Calculated properties

rev-vdW-DF2 predicts that an ordered monolayer of the aminosilane C8H21NSi (O-H* + R-SiMe2(NMe2) → O-SiMe2R* + HNMe2, R = butyl) on hydroxylated wurtzite ZnO(0001), with 5.6 bridging OH per nm² (grafting density 2.22 molecules/nm², 2 per simulation cell) (remark: this kind of calculation missed its lab check; the polar slab has an unscreened field; such tilts were far too large) has a mean tilt of the tails from the surface normal of 52.5 degrees. r²SCAN molecular dynamics gives one impact of a neutral 50 eV Ar atom on bromine-terminated silicon (100) in the 2×1 reconstruction (one Br at each end of every dimer) (incident at 30° from the normal, on a line that passes 1.73 Å from Br 2.1 Å above the top and 1.54 Å from Si 1.2 Å below the top, slab at 0 K, depths below the host's highest atom, negative above it) (remark: the slab is thin for this impact; one trajectory, not a mean) a depth of the projectile (at 27.5 fs) of -1.57 Å, a depth of the projectile (at 32.3 fs) of -0.98 Å, a depth of the projectile (at 53.1 fs) of 1.44 Å, a depth of the projectile (at 222 fs) of 2.84 Å, a depth of the projectile (at 384 fs) of 4.65 Å and a depth of the projectile (at 555 fs) of 3.67 Å. DFT-HSE06 gives Sn on Hf's site next to Ti on Hf's site in monoclinic HfO2 (space group P21/c) (charge -1, spin 1/2, about C1 symmetry, nucleus: Ti with 7 O at 2.02 to 2.28 Å, part of the defect and with the most spin) (remark: not checked against measurements) a quadrupole coupling eQVzz/h of ⁴⁷Ti of -66.4 MHz and a field-gradient asymmetry η of 0.53. a mean-field microkinetic model on optB88-vdW//rev-vdW-DF2 (worse than guessing on published processes) gives thermal ALD of Ir on Ir(211) from Ir(C2H4)2(acac), then O3, then H2 (doses: 10 Pa for 2 s then 100 Pa for 10 s then 100 Pa for 10 s, with 5 s purges, acac: acetylacetonate) (remark: this model missed its lab check; every site acts as a step edge in the model; the model has no sink for the precursor's carbon, so any that stays limits growth; self-limited growth) a net Ir growth per cycle (200 °C) of 2.1 atoms/nm² and a net Ir growth per cycle (300 °C) of 2.0 atoms/nm². PBEsol on HSE06 geometries gives a complex of a gallium-on-hafnium substitution and a silicon-on-hafnium substitution (Ga_Hf–Si_Hf) in ordered Hf₀.₅Zr₀.₅O₂ (space group Pc, monoclinic) (polar orthorhombic phase, Hf and Zr in alternate (001) planes, charge 0, spin 1/2, about C1 symmetry, nucleus: O with 1 Ga at 1.89 Å, 1 Zr at 2.15 Å and 1 Hf at 2.22 Å, 2.99 Å from the atom with the most spin) (remark: a lower, rearranged state exists) an isotropic ¹⁷O hyperfine coupling a of -2.74 MHz, an axial ¹⁷O hyperfine coupling b (A∥ = a + 2b) of -4.49 MHz, a quadrupole coupling eQVzz/h of ¹⁷O of -3.83 MHz and a net spin on the atom (in its Voronoi cell) of 0.027 electrons. DFT-PBEsol gives the band of the C-H stretch of CH3 bonded to C (mixed with the antisymmetric C-H stretch of CH2 bonded to C and Zn; one mode per cell) at the reacting site after the step Hf-O-H* + ZnEt2 → Hf-O-ZnEt* + C2H6 (earlier: HfCl4 binds at O-H and loses Cl as HCl, then H2O replaces the grafted group's Cl with OH, releasing HCl (three times)) on OH-terminated α-cristobalite SiO₂(101) with 4.9 single Si-OH groups per nm² (cell covering 1.6 square nanometres) (remark: another conformer than in r2SCAN+rVV10; the product may have lower forms) a mean length of the stretching bonds of 1.104 Å. transition-state theory with Eckart tunneling on PW6B95-D3(BJ)//ωB97X-D3(BJ) gives the gas-phase ligand exchange SiH2I2 + Al(C2H5)3 → SiH2ICH2CH3 + Al(C2H5)2I (remark: not checked against measurements) a log10 of the rate constant in cm³ molecule⁻¹ s⁻¹ (100 °C, high-pressure limit) of -21.7, a log10 of the rate constant in cm³ molecule⁻¹ s⁻¹ (200 °C, high-pressure limit) of -20.6, a log10 of the rate constant in cm³ molecule⁻¹ s⁻¹ (300 °C, high-pressure limit) of -19.8 and a log10 of the rate constant in cm³ molecule⁻¹ s⁻¹ (400 °C, high-pressure limit) of -19.2. LAK on r²SCAN geometries gives an O atom (bonded to 2 In and 1 Zn; 3.76 Å from the defect) at interstitial H (charge -1; as a hydroxyl; nearest metals In at 2.3 Å, Zn at 2.5 Å, In at 2.5 Å, In at 2.7 Å and Zn at 3.0 Å) in amorphous indium gallium zinc oxide with an atomic ratio of In:Ga:Zn = 5:1:3 (remark: such values missed their lab check; a learned potential made the glass; metals trap two of the electrons, and in HSE06 such forms are almost never as stable as charge +1; includes a lasting rearrangement of the glass) a quadrupole coupling C_Q of ¹⁷O of 3.83 MHz. LAK on r²SCAN geometries gives an O atom (bonded to 3 In and 1 Zn; 3.22 Å from the defect) at an O vacancy (charge 0; the missing O was bonded to 1 In and 3 Zn; nearest metals In at 1.8 Å, Zn at 1.9 Å, Zn at 2.1 Å, Zn at 2.7 Å and Zn at 3.7 Å) in amorphous indium gallium zinc oxide with an atomic ratio of In:Ga:Zn = 5:1:6 (remark: such values missed their lab check; a learned potential made the glass) a quadrupole coupling C_Q of ¹⁷O of 1.84 MHz. HSE06 on r²SCAN geometries gives an extra Ag atom in OSG (SiCOH) with a methyl group on every Si (total charge +1, sample mean over the set of cells) (remark: not checked against measurements; the glass is a bond-switching model; a lower path may be missing) a barrier to migrate 10 Å from its lowest site of 0.65 eV. DFT-r2SCAN predicts that cleavage on the (111) plane of SrO (space group Fm-3m) (cut between atomic planes 1.49 Å apart, with Sr outermost on one side and O on the other) (remark: on a k-mesh that may miss the band edges) has a calculated band gap (at a rigid opening of 0.15 Å) of 3.61 eV, a calculated band gap (at a rigid opening of 0.3 Å) of 3.17 eV, a calculated band gap (at a rigid opening of 0.45 Å) of 2.62 eV, a calculated band gap (at a rigid opening of 0.6 Å) of 2.05 eV, a calculated band gap (at a rigid opening of 0.8 Å) of 1.31 eV and a calculated band gap (at a rigid opening of 0.98 Å) of 0.73 eV. B3LYP-D4/C-PCM with no outer waters predicts that the Ag(SO₄)₂³⁻ ion in water solution (linear, singlet, ligand bound by 2 sulfuryl O; ligand, in any protonation state: sulfate) has a highest harmonic wavenumber of 1090 cm-1. RPBE//rev-vdW-DF2 predicts that Ru(acac)2(CO)2 adsorbed on Ru(0001) precovered with 5.7 CO per nm² (1.59 nm² cell, acac: acetylacetonate) (remark: the same calculation in rev-vdW-DF2 missed its lab check on clean surfaces) has an adsorption energy (negative if bound) of 2.04 eV and a change in adsorption energy from the clean surface (positive if weaker) of 1.52 eV. RPBE//rev-vdW-DF2 gives the reaction Ni(cyclo[C(CHCH3)CHCHCHCH])* → Ni* + cyclo[C(CHCH3)CHCHCHCH]* on Ni-terminated δ-Ni2Si(100) (axes b < a < c) precovered with 15.3 Si per nm² (1.05 nm² of surface per periodic cell) (remark: the saddle has no imaginary mode on a rigid slab; DFT didn't follow the whole path; the saddle is mainly another motion than the bond's breaking; it binds differently on the clean surface) an energy of the transition state less that on the clean surface, both relative to the gas of 0.49 eV. LAK on r²SCAN geometries predicts that an O atom (bonded to 2 In and 2 Zn; 2.80 Å from the defect) at interstitial H (charge -1; as H on metal; nearest metals In at 1.9 Å, In at 1.9 Å, In at 3.2 Å, In at 3.2 Å and In at 3.5 Å) in amorphous In-Zn oxide (In:Zn = 5:1) (remark: such values missed their lab check; a learned potential made the glass; usually not the lowest form at this charge; includes a lasting rearrangement of the glass) has a quadrupole coupling C_Q of ¹⁷O of -1.82 MHz. DFT-r2SCAN predicts that CdTe (F-43m) with Na on 3.12% of the Cd sites (4.5×10²⁰ cm⁻³) (periodic array of neutral dopants, at the undoped r2SCAN+rVV10 lattice) (remark: the same calculation in HSE06 missed its lab check) has a change from spin-orbit coupling in the optical effective mass (undoped host with as many holes in rigid bands) of 8 %. PBEsol on HSE06 geometries predicts that C on O's site next to Ca on Al's site in α-Al2O3 (space group R-3c) (charge 0, spin 1/2, about C1 symmetry, nucleus: Al with 6 O at 1.84 to 2.02 Å, 2.56 Å from the atom with the most spin) (remark: this charge is never the stable one) has a quadrupole coupling eQVzz/h of ²⁷Al of 1.90 MHz and a net spin on the atom (in its Voronoi cell) of 0.006 electrons. PBEsol on r²SCAN geometries gives osmium diffusion by exchange with a vacancy in N1 Zr1 (space group Fm3̄m, cubic) (substituting for N, as a complex with a vacant N site) (remark: not checked against measurements; activation energies built on it missed their lab check) a migration barrier (in all three dimensions) of 3.16 eV and a top of the highest hop in which the guest moves (above the lowest guest-vacancy pair) of 1.95 eV. DFT-r2SCAN predicts that an O atom (bonded to 2 In and 2 Zn; 3.37 Å from the defect) at an O vacancy holding two H (charge +2; as one H on metal and a hydroxyl; the missing O was bonded to 4 In; nearest metals In at 2.2 Å, In at 2.2 Å, In at 2.5 Å, Zn at 3.0 Å and In at 3.1 Å) in amorphous indium gallium zinc oxide with an atomic ratio of In:Ga:Zn = 2:1:3 (remark: not checked against measurements; a learned potential made the glass; includes a lasting rearrangement of the glass; without the cell's charged background, about 0.2 eV higher per unit of positive charge; with the core hole its sign may differ) has an initial-state O 1s binding-energy shift (relative to its element's mean in the defect-free film) of 0.00 eV and an initial-state O 1s binding-energy shift (relative to the same atom without the defect) of 0.13 eV. ωB97M-V/C-PCM//B3LYP-D4 predicts that the cleavage of the Si–O bond by HF in water for the Si(OH)₂F-OSiH₃ cluster model of SiO₂ (etchant 1 mol dm⁻³, 1 additional explicit solvent water, associative mechanism) (remark: this method missed its lab check; in ωB97M-V/SMD it lies below a neighboring minimum, so is no barrier from that side) has a Gibbs energy of the third transition state relative to the separated reactants (Si-O breaks, 25 °C) of 33.5 kJ/mol. ωB97X-D3(BJ) predicts that the reactant complex of the gas-phase protolysis SnCl2 + CH3C(O)OH → Sn(CH3C(O)O)Cl + HCl (singlet) has a Sn-Cl distance (bond that the reaction breaks) of 2.45 Å, a Sn-Cl Mayer bond order (bond that the reaction breaks) of 0.77, a H-O distance (bond that the reaction breaks) of 1.00 Å, a H-O Mayer bond order (bond that the reaction breaks) of 0.86, a Sn-O distance (bond that the reaction forms) of 2.28 Å and a Sn-O Mayer bond order (bond that the reaction forms) of 0.32. ωB97X-D3(BJ) gives the NbI₅·HN(CH₃)₂ adduct preceding gas-phase protolysis to Nb(N(CH₃)₂)I4 and HI (multiplicity: singlet) an entropy at 298 K and 1 bar relative to the separated reactants of -182.8 J/(mol K) and a total Hirshfeld charge on the first reactant's atoms of -0.14 e. optB88-vdW on rev-vdW-DF2 geometries predicts that an ordered monolayer of the carboxylic acid C9H18O2 (R-COOH → RCOO* + ½ H2, R = octyl) on adsorbate-free NiAl(110) (grafting density 3.46 molecules/nm², 2 per simulation cell) (remark: this kind of calculation missed its lab check; such changes were mostly too negative; noisy by about 0.05 eV) has a change in work function on coating of -1.58 eV. PBE0-D3(BJ) on r²SCAN+rVV10 geometries gives the reaction Si-O + H2S → Si-SH + H-O of one molecule with one Si-O bond in amorphous SiOCN with 11% H (modelled as Si40O40N18C10H14) (at one 1.62 Å bond picked as typical, with the attacked Si bonded to 3 O and 1 N, and the leaving O to 2 Si at an angle of 120° to the bond) (remark: not checked against measurements; the glass is a bond-switching model) an energy of the molecule beside the bond before it reacts (relative to the free gas and the empty glass) of -0.47 eV.